Formula  Symmetry  Theory  Volume [Å³/atom]
Cu2NiO4  C2/c  r2SCAN+U  9.7
Ti4GaC2  Cmcm  r²SCAN  13.0
Cu2FeO2(BO3)  P21/c  r2SCAN+U  9.9
LaPt$_2$In$_7$  I4/mmm  r²SCAN  23.7
Ba6CuAg2  P21/c  r²SCAN  45.8
Y$_3$Pt$_4$Ge$_{13}$  Cc  r²SCAN  18.5
Y$_3$Ni$_4$B$_4$N$_3$  I4/mmm  r²SCAN  11.0
Ti$_3$Ni$_2$Rh$_2$As$_4$  Pm  r²SCAN  15.3
KTlGa$_2$I$_4$  P2/m  r2SCAN+rVV10  38.5
FeNiPt2  I4/mmm  r²SCAN  13.5
C$_{38}$H$_{34}$Br$_2$P$_2$Pd  P-1  r2SCAN+rVV10  10.3
Tl$_2$MnNp$_2$S$_6$  C2/m  r2SCAN+rVV10  26.9
Hf$_5$ZrC$_4$  C2/m  r²SCAN  15.0
ScAmSe$_3$  Cmcm  r²SCAN  24.5
Pd$_2$Au  I4/mmm  r²SCAN  15.8
CrNi$_6$Rh  Fmmm  r²SCAN  11.3